Simulation summary

Within r2SCAN + spin-orbit coupling, gehlenite (Ca2Al2SiO7) is found to have a valence-band spin-splitting energy of 0.00 meV and a CB spin splitting of 0.00 meV.
C26H32N2O8 in P-1 was studied in r2SCAN+rVV10, where its electron occupation of the 2p subshell per nitrogen atom equals 3.5 and its occupied N 2p band center relative to the valence band maximum equals -4.36 eV.